| Compound | Symmetry | System | Theory | Remark | Result | lab value |
|---|---|---|---|---|---|---|
| Tl4Pb2Bi | #71 | start: r²SCAN | G₀W₀@r²SCAN | - | G0W0 electron lifetime at 2 eV 8.3 fs; hot-electron inelastic mean free path at 2 eV calculated with G0W0 7.5 nm; hot-hole lifetime at 2 eV (G0W0) 6.2 fs; inelastic scattering length of holes at 2 eV in the G0W0 approximation 4.3 nm; hot-electron inelastic mean free path at 5 eV calculated with G0W0 1.6 nm | - |
| rhombohedral copper scandium oxide | - | temperature: 300 | Boltzmann equation in the hybrid HSE06 | - | mean phonon thermal conductivity at room temperature from Boltzmann transport with the HSE06 hybrid functional 32.38 W/(m K); lattice thermal conductivity along the least conductive direction at room temperature (BTE, HSE06) 24.99 W/(m K); max/min LTC anisotropy at room temperature (DFT-HSE06 + BTE) 1.89; average phonon broadening relative to mode frequency at room temperature from the BTE with the HSE06 hybrid functional 1.20 %; HSE06 BTE fraction of phonon thermal conductivity arising from intermode tunneling at room temperature 0.00 % | - |
| Ge4Te3Se | P2/c | - | HSE06 with spin-orbit coupling where it matters, averaged at 300 K, over all directions | - | direction-averaged hole mass from HSE06 0.10 m₀ | - |
| (10-10) Ta2CN surface | #194 | - | DFT-r2SCAN | - | E_surf 2.64 J/m2 | - |
| zinc ferrite | #227 | temperature: 300 | Boltzmann equation in PET-OMat, on a structure that the potential relaxed and DFT didn't | - | relative coherence contribution to the lattice thermal conductivity at room temperature (BTE, machine-learned potential) 3.64 %; fraction of the scattering of heat-carrying phonons arising from four-phonon (4ph) processes at room temperature in a Boltzmann transport calculation with a machine learning interatomic potential (MLIP) 4.2 %; MFP below which phonons contribute 50% of κ_lat at room temperature (ML potential, BTE) 94.6 nm; lattice thermal conductivity along the a axis at room temperature from the Boltzmann transport equation with a machine learning interatomic potential 18.10 W/(m K); MLIP-BTE κl ∥ b at room temperature 18.10 W/(m K); c-axis κ_lat at room temperature from Boltzmann transport with a machine-learned force field 18.10 W/(m K) | thermal conductivity 0.0406 W/(cm K) (ceramic, 293 K, sintered at 1300 C), thermal conductivity 6.28 W/(m K) (spinel, 298 K, approximate) |
| zinc monoarsenide | #14 | temperature: 300, bands: hse06, carriers: electrons, doping: 19 | strained cells' levels (r²SCAN, without spin-orbit coupling) | - | conduction-band deformation potential 3.1 eV | - |
| Bi14O14(TeO3)4Te3 | Fmm2 | (100) surface | r²SCAN+rVV10 | - | ionization potential 3.60 eV | - |
| K4MgBi2 | #166 | temperature: 300 | DFT-r2SCAN | - | largest principal value of the r2SCAN BTE lattice thermal conductivity tensor at room temperature 0.86 W/(m K); κL (avg., isotopically pure, 300 K, r2SCAN-BTE) 0.82 W/(m K); four-phonon contribution to the total scattering rate of heat-carrying phonons at room temperature (BTE, r2SCAN) 11.9 %; phonon MFP at 50% of cumulative κL at room temperature from the Boltzmann transport equation with r2SCAN 22.9 nm; lattice thermal conductivity κa at room temperature from r2SCAN BTE calculations 0.86 W/(m K); κ_lat,b (300 K, BTE, r2SCAN) 0.86 W/(m K) | - |
| (001) BeB7As7Te surface | #25 | - | DFT-r2SCAN | - | E_surf 0.78 J/m2 | - |
| (10-12) BaCaHg4 surface | #191 | - | DFT-r2SCAN | - | E_surf 0.56 J/m2 | - |
| Ba5Rh2Pd2Ge4H5F | I-4m2 | - | DFT-r2SCAN | - | average volume per atom 21.0 Å³ per atom | - |
| ZrMo6S8 | P-1 | - | DFT-r2SCAN | - | average volume per atom 19.1 Å³ per atom | - |
| Ba3Au2Al2O5 | #199 | - | DFT-r2SCAN | - | net spin moment 0.00 Bohr magnetons per atom | - |
| (112) Nb6IrSi surface | #53 | - | DFT-r2SCAN | - | E_surf 2.60 J/m2 | - |
| Al3Ti8O16 | P-4m2 | - | DFT-r2SCAN | - | ΔHf -3.10 eV/atom | - |
| (02-21) PZT 75/25 surface | #160 | - | DFT-r2SCAN | perhaps lowered by a distortion | E_surf 0.93 J/m2 | - |
| PbGe4Si3 | #121 | - | r²SCAN+rVV10 | - | net spin moment 0.00 Bohr magnetons per atom | - |
| lead | #194 | - | DFT-r2SCAN | - | shear modulus 8 GPa; Young's modulus E 23 GPa | Pb (Fm-3m): shear modulus 5.5 GPa (293 K), Young's modulus 16 GPa |
| Nb2MoSiTe6 | #62 | temperature: 300 | r²SCAN+rVV10 | - | lattice thermal conductivity along the most conductive direction at room temperature (dispersion-corrected r2SCAN) 15.3 W/(m K); κL (avg., isotopically pure, 300 K, r2SCAN-BTE) 10.48 W/(m K); four-phonon contribution to the total scattering rate of heat-carrying phonons at room temperature (BTE, r2SCAN) 2.0 %; phonon MFP at 50% of cumulative κL at room temperature from the Boltzmann transport equation with r2SCAN 122.8 nm; lattice thermal conductivity κa at room temperature from r2SCAN BTE calculations 15.34 W/(m K); κ_lat,b (300 K, BTE, r2SCAN) 1.52 W/(m K) | - |
| Si4B30As4P | #2 | - | MPB, on r²SCAN+rVV10 with the gap of HSE06 | - | shortest wavelength with anomalous dispersion in a waveguide 543 nm | - |
| Hf3Be2C4 | #166 | - | DFT-r2SCAN | - | electrical resistivity due to phonon scattering at room temperature in the direction of highest conductivity, calculated with r²SCAN 12.59 μΩ·cm | - |
| ThBiSb | #139 | - | r²SCAN+rVV10 | - | ρ 10.11 g/cm3; energy above the convex hull of competing phases 28 meV atom⁻¹; atomization energy per atom 4.71 eV/atom; density of states at the Fermi energy 0.30 per eV per atom | - |
| Hg3FeO6 | P-1 | (1-11) surface | DFT-r2SCAN | - | E_surf 0.82 J/m2 | - |
| K2AgAuS2 | #14 | - | r²SCANh | - | average volume per atom 31.4 Å³ per atom | - |
| Cd2ZnAlSi2As5S | #1 | - | DFT-r2SCAN | - | average volume per atom 23.1 Å³ per atom | - |
| TmGaF6 | #225 | - | DFT-HSE06 | without spin-orbit coupling | min[E_CB2(k) − E_CB1(k)] for k near the CBM (HSE06, up to 5 eV) 2.54 eV | - |
| (102) Mn5Pt7 surface | #47 | - | DFT-r2SCAN | - | E_surf 1.88 J/m2 | - |
| barium tritelluride | #113 | - | DFT-r2SCAN | - | net spin moment 0.00 Bohr magnetons per atom | - |
| Li6BeO4 | #137 | - | DFT-r2SCAN | - | K0 103 GPa | - |
| ZnBe3Te4 | #215 | - | DFT-r2SCAN | - | average volume per atom 24.1 Å³ per atom | - |
| Cu4SnP10 | #160 | temperature: 600, bands: hse06, carriers: electrons, doping: 19 | strained cells' levels (r²SCAN, without spin-orbit coupling) | - | conduction-band deformation potential 1.9 eV | - |
| Hf3V | #63 | - | DFT-r2SCAN | - | ρ 11.80 g/cm3; energy above the convex hull of competing phases 100 meV atom⁻¹; atomization energy per atom 5.84 eV/atom; density of states at the Fermi energy 0.54 per eV per atom | - |